When Mn2Ti3O8 (space group C2/m) is calculated with r2SCAN, the magnetic moment is 0.0 μB/atom. We ran revTPSS on Rh40Ta15Ge8 (space group Cm) and found that its magnetic moment is 0.0 μB/atom.